Computed values

| Formula | Symmetry | Case | Method | Remark | Smallest-magnitude principal value of the ¹¹B hyperfine tensor [MHz] | Intermediate-magnitude principal value of the ¹¹B hyperfine tensor [MHz] | Largest-magnitude principal value of the ¹¹B hyperfine tensor [MHz] | Core polarisation term of the ¹¹B isotropic HFCC [MHz] |
|---|---|---|---|---|---|---|---|---|
| h-BN | P63/mmc | C on B's site, at the measured lattice, charge 0, spin 1/2, about C3v symmetry, nucleus: B with 3 N at 1.44 Å, 4.34 Å from the atom with the most spin, mean of 3 alike | HSE06 hybrid DFT | in a test radical the isotropic part was over 25% off the all-electron value | 0.17 | 0.56 | -0.80 | -0.62 |